Calculated properties

BaIrCu [No. 12], calcium substitutional on barium, 1 in every 12 substituted
functional: DFT (PBEsol)
density of states within about 0.4 eV of the Fermi level: 0.514 states/eV per atom

VZn3Pt5 [Imm2]
functional: hybrid DFT (HSE06)
theoretical band gap: 0.0 eV

BiO2 [No. 2], scandium substitutional on bismuth (6-fold site), 1 in every 12 substituted
functional: DFT (r2SCAN)
substitution energy: -3.7 eV

Hf3S2Se2Te2 [No. 5], neutral sulfur on the tellurium site, 27-atom supercell, referenced to the pure elements
functional: r2SCAN+D3(BJ)
formation energy: -1.3 eV

L21 TiCo2Al, rhodium substitutional on cobalt, 1 in every 16 substituted
functional: MACE-MPA-0 (machine-learned potential)
substitution energy: -0.7 eV

ordered Sc0.25In0.25Al0.5N [No. 156], (11-20) slab, film thickness 8.3 Å
functional: HSEsol
theoretical band gap: 2.5 eV

Y7FeI12 [R-3], Zr substituting for Y (6-fold site), 1 in 14
functional: PBEsol+DMFT
largest lasting moment of a d shell in the paramagnet: 0.000 μB
largest instantaneous moment of a d shell: 1.663 μB

W2Mo5 [No. 139], neutral tungsten on the molybdenum site (next to 8 W), 35 atoms/cell
functional: DFT (PBEsol)
density of states within about 0.4 eV of the Fermi level: 0.586 states/eV per atom

Sc3In2AlN6 [No. 38]
functional: OFR2
remark: doubtful: it includes the strain energy of another functional's geometry
formation energy: -1.2 eV/atom

ordered Ba0.5Sr0.5AgZn [No. 164]
functional: TM
density of states within about 0.4 eV of the Fermi level: 0.697 states/eV per atom

CaHfO3 [No. 74]
functional: Hartree-Fock
theoretical widest gap near the Fermi level: 14.28 eV
theoretical gap between filled and empty levels: 14.28 eV

Sc3Rh2Pt [P4/mmm], (101) surface, 9.1 Å film
functional: DFT (PBEsol)
surface energy: 2.0 J/m2

Fe3PtNi2 [Pmma]
functional: hybrid DFT (HSE06)
net magnetic moment: 1.8 μB/atom

Mg3MnO4 [No. 139], (100) slab, film thickness 6.4 Å
functional: hybrid DFT (HSE06)
remark: not the ground state
electron affinity: 1.6 eV

TiRuFeGe [No. 216], (110) slab, film thickness 6.2 Å
functional: DFT (PBEsol)
largest spin moment on one atom: 1.093 μB

TaCo2NiSi5 [P3m1], (11-20) surface, 5.7 Å film
functional: DFT (PBEsol)
mean distance to the nearest neighbour: 2.279 Å
distance between the film's outermost nuclei: 4.099 Å
shortest distance between two atoms: 2.245 Å

AcLaS4 [No. 8]
functional: hybrid DFT (HSE06)
volume: 27 Å³/atom

HfCoNiGa [No. 216], (110) slab, film thickness 4.2 Å
functional: DFT (PBEsol)
largest spin moment on one atom: 0.000 μB

Mg4RhNi [P4/mmm]
functional: DFT (PBEsol)
formation energy: -0.2 eV/atom

MgZnGa4O8 [C2/m], neutral O interstitial, 28-atom cell, from the pure elements
functional: r2SCAN+D3(BJ)-ATM
remark: doubtful: it includes the strain energy of another functional's geometry
formation energy: 2.5 eV

InGaAl2N4 [I-42m], Sn substituting for Al, 1 in 8
functional: DFT (PBEsol)
substitution energy: 4.1 eV

InNiO3 [R3c], (11-20) surface, 7.8 Å film
functional: DFT (r2SCAN)
mean distance to the nearest neighbour: 1.921 Å
distance between the film's outermost nuclei: 6.818 Å
shortest distance between two atoms: 1.837 Å

AlSe [No. 8]
functional: r2SCAN+D3(BJ)
theoretical band gap: 1.5 eV

BeAs2 [No. 15], lead substitutional on arsenic (site 2 of 5), 1 in every 16 substituted
functional: hybrid DFT (HSE06)
theoretical gap between filled and empty levels: 0.000 eV